{"compound": "8-MnP4", "space_group": "C2/c", "system": "Cr substituting for Mn (CrMn)", "method": "the study of a defect (r²SCAN, along one configuration coordinate)", "acceptor-related photoluminescence bandwidth (room temperature) [eV]": 0.15}